Simulation summary

At the DD-PBE0 on HSE06 geometries level, a substitutional Ge dopant adjacent to a C self-interstitial in cubic diamond (carbon) (q = -1, S = 1/2, approximate Cs symmetry) shows a net spin on all the C atoms of 1.00 electrons and a net spin on all the Ge atoms of 0.00 electrons.